According to DFT (r2SCAN), a (02-21) slab of Sr4Zn3Al3Si17 (R3c) has a surface energy per unit area of 0.82 J/m².
According to DFT (r2SCAN), a (0001) slab of Nb2Ru3Ge2 (R3m) (remark: may be polar) has a surface energy per unit area of 1.81 J/m².
At the DFT (r2SCAN) level, a (100) slab of Tm3Al5O12 (Pm) shows a surface energy per unit area of 1.64 J/m².
According to r2SCAN+rVV10, a (111) slab of CsSnCl3 (Pnma) has a surface energy per unit area of 0.18 J/m².
According to DFT (r2SCAN), a (001) slab of CuGeP14 (P-1) has a surface energy per unit area of 0.25 J/m².
At the r2SCAN+D4 level, a (010) slab of GaGe2Si15Te2 (Cmc2_1) shows a surface energy per unit area of 1.40 J/m².
According to DFT (r2SCAN), the (101) surface of BiZn2O2(PO4) (Pnma) (remark: perhaps lowered by a distortion) has a surface energy per unit area of 0.76 J/m².
At the DFT (r2SCAN) level, a (210) slab of HfZr2Ge (P4_2/n) shows a surface energy per unit area of 1.91 J/m².
At the DFT (r2SCAN) level, a (001) slab of Li2CuAsS4 (I-4) shows a surface energy per unit area of 0.47 J/m².
At the DFT (r2SCAN) level, a (111) slab of Li4Ir7As6 (Im-3m) shows a surface energy per unit area of 1.48 J/m².
According to DFT (r2SCAN), a (101) slab of Hf2Ni2AlSb (I-42d) (non-spin-polarized) has a surface energy per unit area of 2.05 J/m².
According to DFT (r2SCAN), a (111) slab of PbCu16Cd8Si7Te8S24 (Cm) has a surface energy per unit area of 0.39 J/m².
At the DFT (r2SCAN) level, a (110) slab of TlGaTi4O10 (I4/m) (remark: may be polar) shows a surface energy per unit area of 0.90 J/m².
At the DFT (r2SCAN) level, a (100) slab of BeCdGe2As4 (Pc) shows a surface energy per unit area of 0.57 J/m².
At the DFT (r2SCAN) level, the (110) surface of Ti2FePd (Fm-3m) shows a surface energy per unit area of 1.79 J/m².
According to DFT (r2SCAN), a (10-10) slab of TmHfN2 (P6_3/mmc) has a surface energy per unit area of 1.75 J/m².
According to DFT (r2SCAN), a (130) slab of TaNb (Cmmm) has a surface energy per unit area of 2.62 J/m².
According to DFT (r2SCAN), a (110) slab of MnFeSi2 (P2_1) has a surface energy per unit area of 1.84 J/m².
According to r2SCAN+rVV10, a (001) slab of Bi3AsTe3 (P2_1/m) has a surface energy per unit area of 0.26 J/m².
According to vdW-DF-cx, a (01-13) slab of SiTe2 (P-3m1) has a surface energy per unit area of 0.29 J/m².
At the DFT (r2SCAN) level, the (111) surface of Ti3GeO8 (P4122) shows a surface energy per unit area of 0.99 J/m².
According to DFT (r2SCAN), a (10-11) slab of ZrTaC2 (P6_3/mmc) has a surface energy per unit area of 2.65 J/m².
At the r2SCAN+rVV10 level, a (11-1) slab of TbCuS2 (P2_1/c) shows a surface energy per unit area of 0.81 J/m².
According to r2SCAN+rVV10, a (010) slab of KCuHfS3 (Cmcm) has a surface energy per unit area of 0.46 J/m².
At the r2SCAN+rVV10 level, a (010) slab of wolframite-type InVO4 shows a surface energy per unit area of 0.88 J/m².
At the DFT (r2SCAN) level, a (100) slab of BaLaSiO3N (P2_12_12_1) shows a surface energy per unit area of 1.04 J/m².
According to DFT (r2SCAN), a (321) slab of SrLa2Se4 (I-42d) has a surface energy per unit area of 0.64 J/m².
At the DFT (r2SCAN) level, a (105) slab of Ta2NbRe2 (I4/mmm) shows a surface energy per unit area of 3.11 J/m².
At the DFT (r2SCAN) level, a (10-17) slab of SrCa(CO3)2 (R-3) shows a surface energy per unit area of 0.60 J/m².
At the DFT (r2SCAN) level, the (0001) surface of V2ReN3 (P-6m2) shows a surface energy per unit area of 1.77 J/m².
At the DFT (r2SCAN) level, the (10-1) surface of Ba24BeHf5O36 (P-1) shows a surface energy per unit area of 0.65 J/m².
According to DFT (r2SCAN), a (100) slab of Ca4Bi6O13 (Amm2) has a surface energy per unit area of 0.48 J/m².